{"compound": "VN", "space_group": "P-6m2", "system": "Pd on V's site", "method": "RPBE on r²SCAN geometries", "remark": "not checked against measurements", "heat of solution of palladium (references: bulk Pd and bulk V) [eV]": 5.18}
{"compound": "cubic nickel disilicide (NiSi2)", "space_group": "Fm-3m", "system": "carbon trapped by the silicon vacancy, 4-fold Si-coordinated C, one Ni transferred from the Ni to the Si sublattice, relative to the defect-free host, C supplied by CH4 with H2 as by-product, Si at its elemental chemical potential", "method": "r²SCAN+rVV10 on rescaled r²SCAN geometries", "remark": "not checked against measurements", "solution energy without ZPE correction [eV]": 4.26, "solution energy E_sol with r²SCAN ZPE [eV]": 3.71}
{"compound": "hexagonal pentatitanium trisilicide (Ti5Si3)", "space_group": "P6_3/mcm", "system": "Be incorporated on the Ti sublattice, most favorable crystallographically distinct site", "method": "optB86b-vdW on r²SCAN geometries", "remark": "not checked against measurements", "heat of solution of beryllium (references: bulk Be and bulk Ti) [eV]": 1.74}
{"compound": "orthorhombic rhodium silicide (RhSi)", "space_group": "Pnma", "system": "Fe incorporated on the Rh sublattice, element-rich limits at μi = μi(pure element) or where a vacancy formation energy reaches zero, other compounds neglected", "method": "r²SCAN", "remark": "not checked against measurements", "dissolution energy of Fe from bulk Fe (Rh-rich) [eV]": 1.42, "dissolution energy of Fe from bulk Fe (Si-rich) [eV]": -0.27}
{"compound": "hexagonal niobium nitride (NbN)", "space_group": "P-6m2", "system": "fluorine trapped by the niobium vacancy, F coordinated by 2 Nb and 4 N, vacancy formation energy included, F from HF releasing H2, removed Nb referenced to elemental Nb", "method": "r²SCAN+rVV10 on rescaled r²SCAN geometries", "remark": "not checked against measurements", "solution energy without ZPE correction [eV]": 4.26, "solution energy E_sol with r²SCAN ZPE [eV]": 4.23}
{"compound": "HfAl2O5 (amorphous)", "system": "one Kr atom, at the minimum-energy site of one simulation cell, centre 0.64 Å from the closest atom of the guest-free glass, closest contact Kr···Al = 2.62 Å", "method": "rev-vdW-DF2 on r²SCAN+rVV10 geometries", "remark": "not checked against measurements; a learned potential made the glass; bonds of the glass change", "insertion energy (from the gas phase, negative when bound) [eV]": 1.94}
{"compound": "added La atom in a-Si4O5N2", "system": "net charge +1, Fermi energy at midgap, cell average over ground-state sites", "method": "r²SCAN", "remark": "not checked against measurements; a learned potential made the glass", "solution energy with respect to elemental bulk La [eV]": -2.86, "formation energy with μ_La set to the energy of an isolated La atom [eV]": -6.79}
{"compound": "added W atom in a-HfO2", "system": "defect charge 0, energetically preferred site of each cell, arithmetic mean over cells", "method": "r²SCAN+rVV10 on r²SCAN geometries", "remark": "not checked against measurements; a learned potential made the glass; the glass settled further in some cells", "solution energy with respect to elemental bulk W [eV]": 4.20, "formation energy with μ_W set to the energy of an isolated W atom [eV]": -4.16}
{"compound": "Re", "space_group": "P63/mmc", "system": "Y on Re's site", "method": "optB86b-vdW on r²SCAN geometries", "remark": "not checked against measurements; may not be converged with the cell's size", "Y defect formation energy (reference: elemental bulk Y) [eV]": 2.65}
{"compound": "added Pt atom in a-HfO2", "system": "net charge +2, Fermi energy at midgap, cell average over ground-state sites", "method": "PBEsol on r²SCAN geometries", "remark": "not checked against measurements; a learned potential made the glass; the glass settled further in some cells", "solution energy with respect to elemental bulk Pt [eV]": 2.63, "formation energy with μ_Pt set to the energy of an isolated Pt atom [eV]": -3.79}
{"compound": "tetragonal Ta4N3", "space_group": "I4/mmm", "system": "vanadium incorporated on the Ta sublattice, vacancy-ordered rock-salt structure, lowest-energy inequivalent site", "method": "PBEsol on r²SCAN geometries", "remark": "not checked against measurements", "heat of solution of vanadium (references: bulk V and bulk Ta) [eV]": 0.01}
{"compound": "cubic gold (Au)", "space_group": "Fm-3m", "system": "interstitial F, energetically favored site, fluorine surrounded by 4 Au, supplied by HF decomposition giving off H2", "method": "PBEsol on rescaled r²SCAN geometries", "remark": "not checked against measurements", "solution energy without ZPE correction [eV]": 3.24, "solution energy E_sol with r²SCAN ZPE [eV]": 3.18}
{"compound": "cubic zirconium nitride (ZrN)", "space_group": "Fm-3m", "system": "interstitial Ir", "method": "RPBE on r²SCAN geometries", "remark": "not checked against measurements; it pushes an atom of N off its site", "Ir defect formation energy (reference: elemental bulk Ir) [eV]": 8.17}
{"compound": "tetragonal iridium oxide (IrO2)", "space_group": "P4_2/mnm", "system": "interstitial Mn", "method": "RPBE on r²SCAN geometries", "remark": "not checked against measurements", "Mn defect formation energy (reference: elemental bulk Mn) [eV]": 1.47}
{"compound": "an extra Co atom in amorphous Hf2Si2O5N2", "system": "charge 0, mean over cells' lowest sites", "method": "DD-PBE0 on r²SCAN geometries", "remark": "not checked against measurements; a learned potential made the glass", "formation energy with μ_Co set to the energy of an isolated Co atom [eV]": -1.57}
{"compound": "cubic IrAl", "space_group": "Pm-3m", "system": "Co incorporated on the Ir sublattice", "method": "optB86b-vdW on r²SCAN geometries", "remark": "not checked against measurements; may not be converged with the cell's size", "heat of solution of cobalt (references: bulk Co and bulk Ir) [eV]": 0.49}